Simulation summary

At the DFT (r2SCAN) level, a Ga atom (bonded to 4 O; to 5 O without the defect; 2.30 Å from the defect) at an O vacancy (charge +2; the missing O was bonded to 1 In and 2 Ga; nearest metals In at 2.3 Å, Ga at 2.3 Å, Ga at 2.4 Å, In at 2.9 Å and In at 3.4 Å) in amorphous In-Ga-Zn oxide (In:Ga:Zn = 3:2:1) (remark: such values missed their lab check; a learned potential made the glass; includes a lasting rearrangement of the glass) shows a quadrupole coupling C_Q of ⁷¹Ga of 29.5 MHz and a field-gradient asymmetry η of 0.21. According to LAK on r2SCAN geometries, a Ga atom (bonded to 4 O; 3.92 Å from the defect) at interstitial H (charge +1; as a hydroxyl; nearest metals Ga at 2.3 Å, Ga at 2.4 Å, In at 2.8 Å, Ga at 2.9 Å and In at 3.0 Å) in non-crystalline In–Ga–Zn oxide with [In]:[Ga]:[Zn] = 1:2:1 (remark: such values missed their lab check; a learned potential made the glass; includes a lasting rearrangement of the glass) has a quadrupole coupling C_Q of ⁷¹Ga of -12.7 MHz.